DFT results

- perovskite CaTiO3 with 2 Ta for Ti and 1 Ca vacancy in 8 formula units, lowest arrangement found, stress-free, space group P1, pseudocubic axes a ≤ b ≤ c: DFT (LDA) (remark: not checked against measurements; the perovskite cell's tilts and polarity may come from its cation order) mean bond angle at the anions that join octahedra 153.0 degrees, largest deviation of a cell angle from 90° 1.3 degrees
- Ba4Ti3O10 (Ruddlesden-Popper), stress-free, space group Fmm2, the ideal Ruddlesden-Popper cell's axes a ≤ b: r2SCAN+rVV10 (remark: not checked against measurements) mean bond angle at the anions that join octahedra 174.2 degrees, largest deviation of a cell angle from 90° 0.1 degrees